compound; space group; case; functional; result
rhombohedral NaInO2; No. 166; -1% uniaxial strain parallel to [11-20]; MACE-MPA-0 (machine-learned potential); "strain energy Es 0.691 meV per atom; uniaxial stress (tension positive) -1.726 GPa"
hexagonal NaNbS2; No. 194; biaxial ε∥ = +1.5%, (10-10) plane; PET-OMAD-S (machine-learned potential); "strain energy Es 3.505 meV per atom; average of the two in-plane principal stresses (tension taken as positive) 2.068 GPa"